DFT results

compound	symmetry	case	theory	remark	result
RhNb2S6	C2/m, no. 12	freestanding sheet, 1 layer	HSE06+D3(BJ)	doubtful	electron work function 6.30 eV
ZrSSe	P3m1, no. 156	Cl_Se (site 5 of 5), 1 in 15	DD-r2SCANH	-	theoretical energy of the lowest unoccupied state relative to the highest occupied state 0.000 eV